DFT results

ωB97M-V//ωB97X-D3(BJ) gives gaseous In(SH)2 (name: bis(sulfanyl)indium) a S 3p weight in the hole orbital created by vertical ionization of 37 %, an In 5s weight in the hole orbital created by vertical ionization of 34 %, an In 5p weight in the hole orbital created by vertical ionization of 23 %, a share of the vertical-ionization hole orbital not accounted for by the isolated atoms' occupied shells of 6 % and a root-mean-square (RMS) radius of the orbital from which the electron is removed in vertical ionization of 2.2 angstrom.

ωB97M-V//ωB97X-D3(BJ) predicts that gaseous S(OH)2 (name: dihydroxosulfur) has a S 3p weight in the hole orbital created by vertical ionization of 81 %, an O 2p weight in the hole orbital created by vertical ionization of 14 % and a root-mean-square (RMS) radius of the orbital from which the electron is removed in vertical ionization of 1.4 angstrom.

ωB97M-V//ωB97X-D3(BJ) gives gaseous HfS2 (name: hafnium disulfide) a S 3p weight in the hole orbital created by vertical ionization of 93 %, a Hf 5d weight in the hole orbital created by vertical ionization of 4 % and a root-mean-square (RMS) radius of the orbital from which the electron is removed in vertical ionization of 2.2 angstrom.

ωB97M-V//ωB97X-D3(BJ) predicts that gaseous GaCl2(StBu) (name: (tert-butanethiolato)dichlorogallium) has a S 3p weight in the hole orbital created by vertical ionization of 84 %, a C 2p weight in the hole orbital created by vertical ionization of 4 %, a Ga 4p weight in the hole orbital created by vertical ionization of 4 % and a root-mean-square (RMS) radius of the orbital from which the electron is removed in vertical ionization of 1.6 angstrom.

ωB97M-V//ωB97X-D3(BJ) predicts that gaseous Et2S2 (name: diethyl disulfide) has a S 3p weight in the hole orbital created by vertical ionization of 85 %, a C 2p weight in the hole orbital created by vertical ionization of 8 % and a root-mean-square (RMS) radius of the orbital from which the electron is removed in vertical ionization of 1.8 angstrom.

ωB97M-V//ωB97X-D3(BJ) gives gaseous YCl3(SMe2) (name: trichloro(dimethyl sulfide)yttrium) a S 3p weight in the hole orbital created by vertical ionization of 76 %, a H 1s weight in the hole orbital created by vertical ionization of 11 % and a root-mean-square (RMS) radius of the orbital from which the electron is removed in vertical ionization of 1.6 angstrom.

ωB97M-V//ωB97X-D3(BJ) predicts that gaseous Si(SH)4 (name: tetrakis(sulfanyl)silane) has a S 3p weight in the hole orbital created by vertical ionization of 98 % and a root-mean-square (RMS) radius of the orbital from which the electron is removed in vertical ionization of 2.2 angstrom.

ωB97M-V//ωB97X-D3(BJ) predicts that gaseous EtSH (name: ethanethiol) has a S 3p weight in the hole orbital created by vertical ionization of 92 % and a root-mean-square (RMS) radius of the orbital from which the electron is removed in vertical ionization of 1.4 angstrom.

ωB97M-V//ωB97X-D3(BJ) predicts that gaseous SO (name: sulfur monoxide) has a S 3p weight in the hole orbital created by vertical ionization of 65 %, an O 2p weight in the hole orbital created by vertical ionization of 34 % and a root-mean-square (RMS) radius of the orbital from which the electron is removed in vertical ionization of 1.3 angstrom.

ωB97M-V//ωB97X-D3(BJ) predicts that gaseous AsS2 (name: arsenic disulfide) (remark: spin-contaminated) has a S 3p weight in the hole orbital created by vertical ionization of 80 %, an As 4p weight in the hole orbital created by vertical ionization of 10 %, an As 4s weight in the hole orbital created by vertical ionization of 8 % and a root-mean-square (RMS) radius of the orbital from which the electron is removed in vertical ionization of 1.9 angstrom.

ωB97M-V//ωB97X-D3(BJ) gives gaseous AuS (name: gold monosulfide) a S 3p weight in the hole orbital created by vertical ionization of 90 %, an Au 5d weight in the hole orbital created by vertical ionization of 9 % and a root-mean-square (RMS) radius of the orbital from which the electron is removed in vertical ionization of 1.5 angstrom.

ωB97M-V//ωB97X-D3(BJ) gives gaseous InS (name: indium monosulfide) a S 3p weight in the hole orbital created by vertical ionization of 87 %, an In 5p weight in the hole orbital created by vertical ionization of 11 % and a root-mean-square (RMS) radius of the orbital from which the electron is removed in vertical ionization of 1.4 angstrom.

ωB97M-V//ωB97X-D3(BJ) gives gaseous SiCl3(SH) (name: trichloro(sulfanyl)silane) a S 3p weight in the hole orbital created by vertical ionization of 84 %, a Cl 3p weight in the hole orbital created by vertical ionization of 13 % and a root-mean-square (RMS) radius of the orbital from which the electron is removed in vertical ionization of 1.7 angstrom.

ωB97M-V//ωB97X-D3(BJ) predicts that gaseous MgCp(SMe) (name: (cyclopentadienyl)(methanethiolato)magnesium) has a S 3p weight in the hole orbital created by vertical ionization of 90 %, a H 1s weight in the hole orbital created by vertical ionization of 5 %, a C 2p weight in the hole orbital created by vertical ionization of 4 % and a root-mean-square (RMS) radius of the orbital from which the electron is removed in vertical ionization of 1.6 angstrom.

ωB97M-V//ωB97X-D3(BJ) gives gaseous MoS (name: molybdenum monosulfide) (remark: spin-contaminated) a S 3p weight in the hole orbital created by vertical ionization of 56 %, a Mo 4d weight in the hole orbital created by vertical ionization of 38 %, a share of the vertical-ionization hole orbital not accounted for by the isolated atoms' occupied shells of 6 % and a root-mean-square (RMS) radius of the orbital from which the electron is removed in vertical ionization of 1.8 angstrom.

ωB97M-V//ωB97X-D3(BJ) predicts that gaseous Si(SH)3 (name: tris(sulfanyl)silicon) has a S 3p weight in the hole orbital created by vertical ionization of 44 %, a Si 3p weight in the hole orbital created by vertical ionization of 34 %, a Si 3s weight in the hole orbital created by vertical ionization of 18 %, a share of the vertical-ionization hole orbital not accounted for by the isolated atoms' occupied shells of 4 % and a root-mean-square (RMS) radius of the orbital from which the electron is removed in vertical ionization of 2.1 angstrom.

ωB97M-V//ωB97X-D3(BJ) gives gaseous SnCl3(SMe) (name: trichloro(methanethiolato)tin) a S 3p weight in the hole orbital created by vertical ionization of 88 %, a H 1s weight in the hole orbital created by vertical ionization of 5 % and a root-mean-square (RMS) radius of the orbital from which the electron is removed in vertical ionization of 1.5 angstrom.

ωB97M-V//ωB97X-D3(BJ) gives gaseous COS (name: carbonyl sulfide) a S 3p weight in the hole orbital created by vertical ionization of 73 %, an O 2p weight in the hole orbital created by vertical ionization of 20 %, a C 2p weight in the hole orbital created by vertical ionization of 5 % and a root-mean-square (RMS) radius of the orbital from which the electron is removed in vertical ionization of 1.5 angstrom.

ωB97M-V//ωB97X-D3(BJ) predicts that gaseous SI (name: sulfur monoiodide) has a S 3p weight in the hole orbital created by vertical ionization of 68 %, an I 5p weight in the hole orbital created by vertical ionization of 32 % and a root-mean-square (RMS) radius of the orbital from which the electron is removed in vertical ionization of 1.8 angstrom.

ωB97M-V//ωB97X-D3(BJ) gives gaseous CrS2 (name: chromium disulfide) (remark: spin-contaminated) a S 3p weight in the hole orbital created by vertical ionization of 84 %, a Cr 3d weight in the hole orbital created by vertical ionization of 10 %, a share of the vertical-ionization hole orbital not accounted for by the isolated atoms' occupied shells of 4 % and a root-mean-square (RMS) radius of the orbital from which the electron is removed in vertical ionization of 2.0 angstrom.

ωB97M-V//ωB97X-D3(BJ) gives gaseous MnS2 (name: manganese disulfide) (remark: spin-contaminated) a S 3p weight in the hole orbital created by vertical ionization of 95 % and a root-mean-square (RMS) radius of the orbital from which the electron is removed in vertical ionization of 2.4 angstrom.